1. HgMg4S5 in I-4: GGA-PBEsol onset of strong absorption (10 per μm) 3.206 eV, reflectance at 589 nm 18.87 %, refractive index at 589 nm 2.536, extinction coefficient at 589 nm 0.001, refractive index at 193 nm 2.071, extinction coefficient at 193 nm 1.566